Simulation summary

gaseous BHF2 was studied in PBE0-D3(BJ), where its dipole moment equals 0.90 D, its HOMO energy equals -10.88 eV, its calculated HOMO-LUMO gap equals 10.40 eV, its zero-point energy equals 47.0 kJ/mol, its standard entropy at 298 K equals 245 J/(mol K) and its harmonic wavenumber of the strongest infrared band equals 1438 cm-1.

Within ωB97X-D3(BJ), gaseous CoHCp is found to have a dipole moment of 1.93 D.